Computed values

bare monoclinic WO3(001), ordered monolayer of the thiol C11H24S (R-SH → RS* + H*, R = undecyl, H* on a surface anion), 3.69 molecules per nm², 2 per cell / r2SCAN+rVV10 on rev-vdW-DF2 geometries (remark: this kind of calculation missed its lab check; such changes were mostly too negative; protons moved, so the layer isn't quite the equation's product) / change in work function on coating (the step in the vacuum level, with no band bending) -1.92 eV
wurtzite AlN(0001) thin film sandwiched between NbN(110) electrodes under short-circuit conditions, 8 cation planes thick, rock-salt NbN strained to fit the film, abrupt single-domain model, at the interface that the polarization points away from / r2SCAN+rVV10 (remark: not checked against measurements) / distance from the film's outermost cations to the electrode's first plane 2.70 Å / buckling of the electrode's first plane 0.60 Å / Bader charge of the nearer half of the electrode 4.02 e/nm² / mean Bader charge of the film's outermost N -2.19 e / greatest height of the film's N beyond its outermost cations 0.79 Å
Si(100)-(2×1), with one F on each dimer atom, O atom (in C7H5CoO2; bonded to C, and to Si of the surface) of reacted CoCp(CO)2 (inserted into a surface Si-Si bond), coverage 0.85 per nm² / PBEsol ΔSCF on r2SCAN+rVV10 geometries (remark: not checked against measurements; other products may be lower) / core-level O 1s binding-energy shift (relative to O bonded to C in gaseous CoCp(CO)2) -0.93 eV
gas-phase reaction WO2F2 + SiH4 → WO2HF + SiH3F / ωB97M-V//PBE0-D3(BJ) (remark: not checked against measurements) / reaction enthalpy at 298 K 1.7 kJ/mol / Gibbs energy of reaction at 298 K and 1 bar -5 kJ/mol / Gibbs energy of reaction at 500 K and 1 bar -9 kJ/mol / Gibbs energy of reaction at 700 K and 1 bar -13 kJ/mol
isolated system of one neutral technetium atom and one neutral osmium atom, lowest electronic state found, relative to the separate atoms / scalar-relativistic Hartree-Fock (remark: not checked against measurements) / interaction energy (0.35 Å apart) 10882.1 eV / interaction energy (0.4 Å apart) 7457.5 eV / interaction energy (0.45 Å apart) 5186.7 eV / interaction energy (0.5 Å apart) 3660.9 eV / interaction energy (0.6 Å apart) 1967.0 eV / interaction energy (0.7 Å apart) 1129.9 eV
amorphous SiO<sub>2</sub> surface with OH at an areal density of 4.1 nm⁻², C atom (in C3H7ClSi; bonded to 2 H, C and Si) of the adsorbed product of the step O-H* + O-Si(nPr)Cl2* → (O)2Si(nPr)Cl* + HCl (earlier: Si(nPr)Cl3 binds at O-H and loses Cl as HCl), coverage 0.69 per nm² / r2SCAN ΔSCF on r2SCAN+rVV10 geometries (remark: its lab check passed, but had no case like this; one small patch, and a learned potential made the glass; the surface is metastable, as it has a lower form; the product may have lower forms) / core-level C 1s binding energy (from the vacuum level of the adsorbate-free surface, calibrated to one measured line) 290.21 eV
bixbyite Dy<sub>2</sub>O<sub>3</sub>, O-site P (P<sub>O</sub>) / r2SCAN with HSE06 band edges (remark: a further charge may be stable; this method missed its lab check) / highest stable charge 5 e / lowest stable charge -1 e
amorphous InGaZnO<sub>4</sub> (a-InGaZnO<sub>4</sub>), O atom (bonded to 2 In and 1 Ga at 1.97 to 2.08 Å), defect-free, quenched sample 2 / HSE06 on r2SCAN geometries (remark: such values missed their lab check; a learned potential made the glass) / quadrupole coupling C_Q of ¹⁷O 3.65 MHz
Si–O bond cleavage at SiF<sub>2</sub>-O in the SiF<sub>2</sub>O(SiH<sub>2</sub>O) ring (a cluster model of strained SiO<sub>2</sub>) by HF in aqueous solution, 3 further explicit waters, etchant at 1 mol/L, associative path / r2SCAN-D4/SMD//B3LYP-D4 (remark: this method missed its lab check; the change with temperature is unreliable; rough, as its top isn't a saddle) / log10 of the Eyring rate per bond in s⁻¹ (80 °C, 1 mol/L of etchant) 7.1
gas-phase ion-pair formation e⁻ + AlCl2(OPh) → AlCl2⁺ + OPh⁻ + e⁻ / B2GP-PLYP-D3(BJ)//ωB97X-D3(BJ) (remark: not checked against measurements) / thermochemical threshold energy at 0 K 9.71 eV
monoclinic ZrHfO<sub>4</sub> (space group Pc, #7), defect pair of Hf-site Al and O-site C (Al<sub>Hf</sub>–C<sub>O</sub>), an ordered alloy, in its lowest form at each charge / r2SCAN (remark: not checked against measurements) / relaxation volume (charge 0) 4.7 Å³
amorphous mixed oxide of indium, gallium and zinc in the atomic proportions 10:1:1, O atom (bonded to 3 In; 3.99 Å from the defect) at interstitial H (charge -1; as a hydroxyl; nearest metals In at 2.5 Å, In at 2.6 Å, In at 2.8 Å, In at 2.8 Å and Zn at 3.4 Å) / HSE06 on r2SCAN geometries (remark: such values missed their lab check; a learned potential made the glass; it may ionize in a larger cell; metals trap two of the electrons, and in HSE06 such forms are almost never as stable as charge +1) / quadrupole coupling C_Q of ¹⁷O 3.87 MHz
La/F co-substituted polar orthorhombic ZrO<sub>2</sub>, La at 12.5% of the cation sublattice and F at 6.25% of the anion sublattice, stress-free, one quasi-random Zr28La4O60F4 cell, single domain, axis 1 the long one and 3 along the polarization as counted from fluorite / HSE06 (remark: not checked against measurements) / elastic constant C44 78 GPa / elastic constant C55 63 GPa / elastic constant C66 90 GPa
the reaction cyclo[CH(O)CHCHCHCHCH]* + O* → cyclo[CCH(O)CHCHCHCH]* + OH* on Mo(111) / optB88-vdW//rev-vdW-DF2 (remark: not checked against measurements) / reaction energy (each species adsorbed separately) 0.41 eV
dissociation of adsorbed RuO<sub>2</sub> into adsorbed RuO and O on C-precovered Ru(0001) (3.9 C atoms per nm²), 1.02 nm² cell / RPBE//rev-vdW-DF2 (remark: this method puts whole depositions too far uphill; the layer rearranges into a higher form than its reference, and a lower one may exist; the search may have missed a lower arrangement of the layer) / reaction energy (each species adsorbed separately) -0.12 eV
gaseous BH2(NHtBu), name: (tert-butylamino)borane / ωB97M-V without VV10//ωB97X-D3(BJ) / dipole moment 2.10 D
non-crystalline HfO<sub>2</sub>, reaction Hf-O + H2 → Hf-H + H-O of one molecule with one Hf-O bond, at one 2.2 Å bond picked as typical, with the attacked Hf bonded to 8 O, and the leaving O to 3 Hf at angles of 103° and 144° to the bond / r2SCAN+rVV10 (remark: a learned potential made the glass) / zero-point correction to the energy of the molecule beside the bond before it reacts (relative to the free gas and the empty glass) 0.17 eV
coincidence interface of Ir(111) with N-terminated wurtzite AlN(000-1), matched at 4:3 surface cells, rotated by 30°, AlN strained by 1% and 1% / PBEsol (remark: the same calculation in r2SCAN missed its lab check; an idealized interface) / work of adhesion 3.33 J/m² / work of separation (each face keeping its interfacial atoms) 4.57 J/m²
antipolar orthorhombic (Pbca) Hf0.5Zr0.5O2 with Ti on 6.25% of the cation sites, clamped to the polar phase's (111) plane at 0% biaxial strain, in its own lowest orientation, one quasi-random Hf15Zr15Ti2O64 cell / r2SCAN+rVV10 / effective coordination number of O 3.4 / mean bond length of O 2.132 Å
pristine TiN(100), reaction [C4H9S]* + MoO2Br2 → Br* + [C4H9S]MoO2Br at a full inhibitor layer of butanethiol (bound by BuSH → C4H9S* + ½ H2; 5.6 per nm²), 1.78 nm² cell / rev-vdW-DF2//r2SCAN+rVV10 (remark: not checked against measurements; other bonds change too; the reference layer relaxed to a lower form) / reaction energy (from the separated reactants to the separated products) 0.84 eV
P42/nmc tetragonal Hf<sub>0.5</sub>Zr<sub>0.5</sub>O<sub>2</sub> containing 3.12% aluminum and 3.12% tantalum on the metal sites, stress-free, one quasi-random Hf15Zr15AlTaO64 cell / LDA (remark: not checked against measurements) / shortest edge of the pseudocubic cell 5.006 Å / middle edge of the pseudocubic cell 5.009 Å / longest edge of the pseudocubic cell 5.107 Å
S-doped GaAs (F-43m, 3.4×10²⁰ cm⁻³, 1.56% of As sites substituted), periodic array of neutral dopants, at the undoped r2SCAN lattice, no spin-orbit coupling / r2SCAN (remark: not checked against measurements; the sampled k-points may miss some valleys) / Fermi level above the conduction band edge (undoped host with as many electrons in jellium) 0.623 eV
RhCl(CO)<sub>2</sub>* + AlH<sub>2</sub>* → Rh(CO)<sub>2</sub>* + AlH<sub>2</sub>Cl* on Rh(111) / r2SCAN+rVV10//rev-vdW-DF2 (remark: this method puts whole depositions too far uphill; a bond is so stretched that an adsorbate may be little more than its pieces; the slab's lower magnetic state isn't used) / reaction energy (each species adsorbed separately) -0.95 eV
dissociative electron ionisation of an isolated WOS<sub>2</sub> molecule giving neutral WS<sub>2</sub>, O⁺ and 2 outgoing electrons / ωB97M-V//ωB97X-D3(BJ) (remark: not checked against measurements; a ground state's spin is unsure) / thermochemical threshold energy at 0 K 20.15 eV